{"compound": "SnSSe", "space_group": "Cm", "system": "point defect Bi_Sn (next to 3 S and 3 Se), 12.5% Bi", "method": "PBE+D3(BJ)", "remark": "doubtful: the moment doesn't fit the electron count, so bands are partly filled on this k-mesh", "net spin moment of the cell [μB]": 0.552, "largest spin moment on one atom [μB]": 0.058}
{"compound": "Nb₂V₂CN₃", "space_group": "Imm2", "method": "MACE-MPA-0 (machine-learned potential)", "volume [Å³ per atom]": 10.1}
{"compound": "CsKHCl", "space_group": "P4mm", "system": "point defect v_Cs×, 32-atom cell", "method": "PBEsol+D3(BJ)", "net spin moment of the cell [μB]": 1, "largest spin moment on one atom [μB]": 0.155}
{"compound": "Sn₂GeSe₆", "space_group": "C2/m", "system": "two-dimensional (2D) nanosheet, 3 layers", "method": "PBE+D3", "ionization potential [eV]": 5.77}
{"compound": "Ta₂ZrPtSe₈", "space_group": "C2", "method": "PBE+D3(BJ)", "formation energy [eV per atom]": -0.73}
{"compound": "(0001) trigonal Te surface", "system": "8.0 Å film", "method": "r2SCAN meta-GGA", "work function [eV]": 4.72, "experiment": "Te (hexagonal, P3121): work function 4.95 eV"}
{"compound": "Sc₃Al", "space_group": "Pm3̄m", "method": "PET-OMat-S (machine-learned potential)", "formation energy [eV per atom]": -0.25}
{"compound": "GaAl₆As₅Sb₂", "space_group": "Cm", "system": "point defect v_Al× (site 2 of 6), 42-atom cell", "method": "SCAN", "remark": "doubtful: the moment doesn't fit the electron count, so bands are partly filled on this k-mesh", "net spin moment of the cell [μB]": 0.602, "largest spin moment on one atom [μB]": 0.170}
{"compound": "Sb₂S₃", "space_group": "R3̄m", "system": "two-dimensional (2D) nanosheet, 1 layer", "method": "DFT-LDA", "electron affinity [eV]": 5.16}
{"compound": "HfTiN₂", "space_group": "P3̄m1", "system": "point defect C_N, 25% C", "method": "r2SCAN meta-GGA", "density of states within about 0.4 eV of the Fermi level [states/eV per atom]": 0.276}
{"compound": "Mg2PdAg", "space_group": "Cmmm", "system": "Cd substituting for Ag, under +1.2% of biaxial strain in the (110) plane, 1 in 8", "method": "PET-OMAD-S (machine-learned potential)", "substitution energy [eV]": 0.11}
{"compound": "Cu₁₂Sn₂SiGe", "space_group": "Fmm2", "method": "PET-MAD-S 1.6 (machine-learned potential)", "shear modulus (Hill average) [GPa]": 43.39, "Young's modulus (Hill average) [GPa]": 116.2, "highest zone-centre vibration of the computed cell [cm⁻¹]": 275.0, "energy of mixing from Cu6SnGe and Cu6SnSi in the Pmm2 structure [meV/atom]": 0.121, "Poisson's ratio (Hill average)": 0.339, "longitudinal speed of sound in a polycrystal [km/s]": 4.504}
{"compound": "(100) SnSiO₄ surface", "space_group": "P4̄2₁m", "system": "4.4 Å film", "method": "DFT-LDA", "mean distance to the nearest neighbour [Å]": 1.685, "distance between the film's outermost nuclei [Å]": 3.994, "shortest distance between two atoms [Å]": 1.623}
{"compound": "SnSi9", "space_group": "Cm", "system": "neutral Si vacancy (site 3 of 9), 30-atom cell", "method": "GFN1-xTB (tight binding)", "theoretical gap between filled and empty levels [eV]": 0.000}
{"compound": "3R-NbS₂", "system": "two-dimensional (2D) nanosheet, 3 layers", "method": "r2SCAN+D3(BJ)", "work function [eV]": 6.27}
{"compound": "In3P2As", "space_group": "I4/mmm", "method": "DFT (PBEsol)", "lowest optical phonon at the zone centre (negative if imaginary) [cm⁻¹]": 38.84}